Computed values

PBEsol on r²SCAN geometries run on substitutional Be on the Ir site in amorphous Ir₄₅Ta₅₅, mean over sites (remark: the same calculation in r2SCAN missed its lab check; a learned potential made the glass; only 2 sites gave a value; sites were chosen for an easy hop of the host's atom) finished: activation energy of the vacancy hop relative to Ir's own (barrier difference less binding) = 0.32 eV